Calculated properties

Compound  System  Functional  Remark  lg(k/s⁻¹) for the reaction starting from the adsorbed state, 250 °C
W(110) with a (2×1) overlayer of 0.5 ML O in threefold hollow sites  reaction MoO2Cl2 → MoOCl2* + O*, A = 1.13 nm², P = 10 Pa  transition-state theory on optB88-vdW//r²SCAN+rVV10  r2SCAN+rVV10 missed its lab check on sticking probabilities; a bond of the adsorbed molecule is much longer than in the gas; a higher saddle may lie on the way; a structure isn't fully relaxed; the path was followed in a higher electronic state; with estimated vibrations  11.5
amorphous HfO2 with 6.7 OH per 100 Å² of surface  reaction O-H* + Si3H8 → O-SiH2(SiH3)* + SiH4, A = 1.19 nm², P = 10 Pa  transition-state theory on optB88-vdW//r²SCAN+rVV10  r2SCAN+rVV10 missed its lab check on sticking probabilities; one patch of a glass that a learned potential made; with estimated vibrations  -0.7